When the reaction [Al(H<sub>2</sub>O)<sub>6</sub>]³⁺ + C<sub>2</sub>H<sub>4</sub>NO<sub>2</sub>⁻ ⇌ [Al(C<sub>2</sub>H<sub>4</sub>NO<sub>2</sub>)(H<sub>2</sub>O)<sub>4</sub>]²⁺ + 2 H<sub>2</sub>O in aqueous solution (ligand, in any protonation state: acetohydroxamate) is calculated with r2SCAN-D4/SMD//B3LYP-D4 with no outer waters (remark: the same calculation in ωB97M-V/SMD missed its lab check; the method's mean absolute error on like measurements is 8.8 log units), the log stability constant (log₁₀ K) at 25 °C is 25.2.

We ran PBE0-D3(BJ)/SMD//B3LYP-D4 with no outer waters on the aqueous equilibrium [Fe(NH2OH)(H2O)5]³⁺ + NH2OH ⇌ [Fe(NH2OH)2(H2O)4]³⁺ + H2O (ligand, in any protonation state: hydroxylamine) (remark: the same calculation in ωB97M-V/SMD missed its lab check; the method's mean absolute error on like measurements is 8.8 log units) and found that its log stability constant (log₁₀ K) at 25 °C is 7.2.